Computed values

At the BLYP level, an iron substitutional on indium in thortveitite-type In2Ge2O7 (space group C2/m) (1 in every 8 substituted) shows a total spin moment ms of the cell of 5 μB and a maximum site-projected spin moment of 3.975 μB.

According to PBEsol, a (010) slab of Cu3O2F2 (space group P2_1/c) (slab thickness = 6.0 Å) (remark: doubtful: two programs disagree under PBEsol) has a maximum site-projected spin moment of 0.448 μB.